When Sc2Ni6B (space group Fm-3m) (+2.4% uniaxial strain along [110]) is calculated with rMS-RPBEl, the density of states within about 0.2 eV of the Fermi energy is 0.595 states/eV per atom. When FeIr3 (space group Pm-3m) (-1.6% uniaxial strain along [001]) is calculated with PBEsol+DMFT, the largest persistent d-electron local moment in the paramagnet is 0.801 μ_B, the maximum equal-time d-shell moment is 2.033 μ_B and the quasiparticle mass enhancement is 1.401. When C6H4F4Br2N2 (space group P-1) is calculated with r²SCAN+D3(BJ)-ATM, the volume is 13 A^3/atom. When Ti3Pt2NiSi3 (space group P3m1) (-2% uniaxial strain along [11-20]) is calculated with B3PW91, the computed energy band gap is 1.7 eV. When Ru9Al (space group P-6m2) (-1% biaxial strain in the (11-20) plane) is calculated with r2SCAN, the (11-20) out-of-plane strain is 0.713 %. We ran PET-MAD-S 1.6 (machine-learned potential) on WMo2Al8 (space group C2/m) and found that its B_0 is 145 GPa. We ran HSE06 on ordered BaPdSe0.5S1.5 (space group Pm) and found that its volume is 27 A^3/atom. We ran r2SCAN on RhCu3Pd2 (space group P4/mmm) and found that its density of states within about 0.2 eV of the Fermi energy is 0.878 states/eV per atom, its DOS spin polarization near E_F is -45.21 % and its maximum atom-resolved spin moment is 0.810 μ_B.